First-principles data

half-Heusler MnIrSb [F-43m] was studied in DFT-r2SCAN, where its ρ equals 10.72 g/cm^3, its formation energy ΔEcp relative to the most competing phases equals 28 meV/atom, its atomization energy per atom equals 4.69 eV/atom and its electronic DOS g(EF) equals 0.52 per eV per atom.